Computed values

| Compound | Space group | Case | Method | Remark | Result |
|---|---|---|---|---|---|
| L12 ScIr3 | Pm-3m | r2SCAN structure | PBEsol | - | average Fermi velocity 5.25 ×10⁵ m/s |
| wurtzite AlN with Ca on 12.5% of the cation sites and Zr on 12.5% of the cation sites | - | stress-free, one quasi-random Al36Ca6Zr6N48 cell, uniform polarization reversal through the layered hexagonal structure | r2SCAN+rVV10 | - | mean anion displacement relative to the cations 1.114 Å; mean effective charge of an anion over its switching displacement -3.02 e |
| clean copper (111) surface | - | ordered monolayer of the thiol C18H38S (R-SH → RS* + ½ H2, R = octadecyl), 3.64 molecules/nm², 1 per cell | rev-vdW-DF2 | this kind of calculation missed its lab check; without the metal adatoms that real thiolates bind | monolayer height, measured from the uncoated surface's highest atom to the molecules' highest atom with H omitted 15.9 Å |
| cyclo[CH2CH2CH2CH2CH] adsorbed on Mo/Si-terminated tetragonal MoSi2(110) | - | - | optB88-vdW//rev-vdW-DF2 | the same calculation in rev-vdW-DF2 missed its lab check | formation energy (reference species: CH4(g), H2(g)) 3.36 eV |
| Q³ α-cristobalite SiO2(101) surface (4.9 SiOH nm⁻²) | - | gain peak (mostly the bend of OH bonded to Si) in the infrared difference spectrum (after less before, reacting groups only, field normal to the surface, 20 cm-1 line width) of the step O-H* + HfCp(NMe2)3 → O-Hf(C5H5)(NMe2)2* + HNMe2, supercell cross-section 1.6 nm² | r2SCAN+rVV10 | such values missed their lab check in r2SCAN+rVV10; the product may have lower forms | ν̃_harm 1185 cm⁻¹ |
| MoF6 on bare NiSi(010), Miller indices referred to the Pnma cell with b as the short axis | - | coverage 0.89 per nm², reacted: split into MoF4 (on Ni and Si) and 2 × F (on Si), 2 Mo-F bonds opened | r2SCAN+rVV10 | not checked against measurements; the thin slab distorts; the surface is metastable, as it has a lower form; other products may be lower | energy change on reactive adsorption of the gas-phase molecule (negative if exothermic) -3.68 eV |
| Ge atom dissolved interstitially in amorphous SiO2 | - | Fermi level in the centre of the gap | r2SCAN+rVV10 on r2SCAN geometries | not checked against measurements; a learned potential made the glass; no lower charge was tried | energetically favoured charge state 0.00 e |
| bilayer of a-HfO2 on top of a-In2O3 | - | O vacancy with added NH (charge +4; 1.3 Å into the amorphous In2O3 from the interface; nearest its centre are O at 0.9 Å, H at 1.4 Å and N at 1.4 Å) in a stack | PBEsol on HSE06 geometries | atoms' shifts narrowly missed their lab check; one small model of the interface; includes a wider rearrangement of the stack; atoms move off their sites; the passivant doesn't stay bonded at the defect | defect-induced In 3d BE shift without final-state effects (one atom 3.6 Å from the defect center, lower signed value of the 2 site types there) 0.27 eV; initial-state contribution to the defect-induced In 3d binding-energy shift ΔEB of an individual atom 3.6 Å from the defect center (algebraically higher of 2 distinct shifts at that distance) 0.60 eV; defect-induced initial-state O 1s CLS of a single atom at 3.9 Å from the centre of the defect -0.10 eV; defect-induced initial-state O 1s CLS of a single atom at 4.1 Å from the centre of the defect 0.94 eV |
| amorphous Al2O3 surface bearing 7.2 OH groups per nm² | - | MoOCl4 adsorbed on a full inhibitor layer of butylphosphonic acid (bound by BuPO3H2 + OH* → PC4H10O3* + H2O; 5.4 per nm²), less one molecule per cell,, simulation cell cross-section 1.11 nm² | r2SCAN+rVV10 | not checked against measurements; includes a rearrangement of the surface; one patch of a glass that a learned potential made; the reference layer relaxed to a lower form; the slab has a lower form | non-dissociative adsorption energy (negative if bound) -1.00 eV |
| gaseous IrCl2Br2 | - | name: dibromodichloroiridium | PBE0-D3(BJ)//ωB97X-D3(BJ) | not checked against measurements | VDE of the anion 4.45 eV |
| monoclinic ZrO2 | P21/c | Rh on Zr's site, net spin 0 μB at charge -1 and 1 μB at charge -2 | HISS | one charge is never the lowest (negative U); the host also self-traps holes; such barriers missed their lab check, and real ones can be far lower | classical hole-capture energy barrier from the crossing of the configuration-coordinate curves, initial charge -2 2.05 eV; Marcus-theory energy barrier to hole capture, initial charge -2 1.60 eV |
| amorphous HfO2 surface bearing 6.7 OH groups per nm² | - | HfCl4 adsorbed on a full inhibitor layer of pyrrole (bound by pyrrole + OH* → C4H4N* + H2O; 3.3 per nm²), less one molecule per cell,, simulation cell cross-section 1.19 nm² | transition-state theory on ωB97M-V//r2SCAN+rVV10 | not checked against measurements; one patch of a glass that a learned potential made; with estimated vibrations | kB T² d ln k_des/dT for molecular desorption at 250 °C 2.43 eV; decadic logarithm of the molecular desorption rate constant in s⁻¹ at 150 °C -11.6; decadic logarithm of the molecular desorption rate constant in s⁻¹ at 250 °C -6.0; decadic logarithm of the molecular desorption rate constant in s⁻¹ at 350 °C -2.3 |
| W(001)/Hf0.5Zr0.5O2/W(001) heterostructure with Hf0.5Zr0.5O2 in the orthorhombic phase | - | model's 5 O atoms bonded to two Hf and one W in the orthorhombic Hf0.5Zr0.5O2 in a stack | PBEsol on r2SCAN geometries | atoms' shifts narrowly missed their lab check; one small model of the interface; the shift's zero is unsure by a few tenths of an eV | mean initial-state O 1s binding-energy shift (relative to the mean line 3 to 5.5 Å from the metal in the orthorhombic Hf0.5Zr0.5O2) 0.16 eV; lowest initial-state O 1s binding-energy shift (relative to the mean line 3 to 5.5 Å from the metal in the orthorhombic Hf0.5Zr0.5O2) 0.09 eV; highest initial-state O 1s binding-energy shift (relative to the mean line 3 to 5.5 Å from the metal in the orthorhombic Hf0.5Zr0.5O2) 0.27 eV |
| polar orthorhombic (Pca21) HfO2 with Sr on 3.12% of the cation sites and compensating vacancies on 1.56% of the O sites | - | clamped to the polar phase's (111) plane at +3% biaxial strain, in its own lowest orientation, one quasi-random Hf31SrO63 cell | r2SCAN+rVV10 | - | mean Bader net atomic charge on strontium 1.59 e; mean Bader net atomic charge on hafnium 2.73 e; mean Bader net atomic charge on oxygen -1.37 e |
| HfI4 on 2×1-reconstructed Si0.5Ge0.5(100) with both atoms of each dimer capped by one H | - | coverage 0.82 × 10¹⁴ cm⁻², molecular state | rev-vdW-DF2//r2SCAN+rVV10 | not checked against measurements; one random arrangement of the alloy | adsorption energy E_ads (negative = exothermic) -0.49 eV |
| zinc blende CdS | F-43m | Na at the Cd position | r²SCAN | - | Bader charge of the Na atom in charge state +1 0.85 e; Bader charge of the Na atom in charge state -1 0.84 e |
| benzaldehyde adsorbed on bare Cu2O(111) | - | coverage 0.81 × 10¹⁴ cm⁻², molecular state | r2SCAN+rVV10 | - | shortest adsorbate–surface C–Cu distance 2.14 Å; shortest adsorbate–surface O–Cu distance 1.89 Å; largest Δd(C-O) on adsorption 0.049 Å; largest Δd(C-C) on adsorption -0.030 Å; largest Δd(C-H) on adsorption -0.014 Å |
| gas-phase abstraction Ru(CH2CHCHCH2)(PhEt) + OH → Ru(cyclo[C(CH2CH2)CHCHCHCHCH])(CH2CHCHCH2) + H2O | - | PhEt: ethylbenzene | ωB97X-D3(BJ) | - | first product's Hirshfeld charge on ruthenium 0.32 e; newly formed O–H bond distance in product 2 0.96 Å; Mayer bond order of the new O-H bond in the second product 1.00; Hirshfeld charge on O in the second product -0.33 e |
| amorphous In-Ga-Zn oxide (In:Ga:Zn = 1:3:2) | - | In atom (bonded to 6 O at 2.10 to 2.26 Å), defect-free, quenched sample 2 | HSE06 on r2SCAN geometries | such values missed their lab check, which had only other elements; a learned potential made the glass | C_Q (e²qQ/h) of ¹¹⁵In -164 MHz |
| gaseous Mo(EtCp)(CO) | - | name: carbonyl(ethylcyclopentadienyl)molybdenum | B2GP-PLYP-D3(BJ)//ωB97X-D3(BJ) | not checked against measurements; a ground state's spin is unsure; spin-contaminated; an electronic state is unsure | VDE of the anion 0.83 eV |
| monoclinic (P21/c) Hf0.5Zr0.5O2 with Al on 6.25% of the cation sites and compensating vacancies on 1.56% of the O sites | - | stress-free, one quasi-random Hf15Zr15Al2O63 cell | HSE06 | - | ⟨ε^S⟩, static relative permittivity 17.7; lowest principal static dielectric constant at constant strain 15.2; intermediate principal component of the static permittivity tensor (clamped) 18.1; largest principal low-frequency dielectric constant, clamped (fixed strain) 19.8 |
| HfO4Zr | Pc | Zr vacancy, polar orthorhombic phase, Hf and Zr in alternate (001) planes, charge -1, spin 1/2, about C1 symmetry, nucleus: Zr with 7 O at 2.09 to 2.32 Å, 2.98 Å from the atom with the most spin | r2SCAN on HSE06 geometries | the state is in doubt; the isotropic part lacks core polarization; in a test radical the isotropic part was over 25% off the all-electron value | Zr-91 spin-dipolar hyperfine constant A_dip (A∥ = A_iso + 2A_dip) -4.44 MHz |
| wz-AlN with Sc on 41.7% of all cation sites, added plane by plane to adjacent (0001) layers | - | Al28Sc20N48 supercell, zero stress | r2SCAN+rVV10 | this method missed its lab check | ε∞,⊥ 5.22; electronic dielectric constant along [0001] 5.22 |
| a-InGaZnO (In:Ga:Zn = 4:1:1) | - | In atom (bonded to 4 O; 2.87 Å from the defect) at an O vacancy holding one H (charge -1; as H on metal; the missing O was bonded to 3 In and 1 Ga; nearest metals In at 2.2 Å, In at 2.2 Å, Ga at 2.6 Å, In at 2.9 Å and In at 3.0 Å) | r²SCAN | such values missed their lab check, which had only other elements; a learned potential made the glass; metals trap two of the electrons, and in HSE06 such forms are almost never as stable as charge +1; includes a lasting rearrangement of the glass | C_Q (e²qQ/h) of ¹¹⁵In 141 MHz; η (EFG) 0.30 |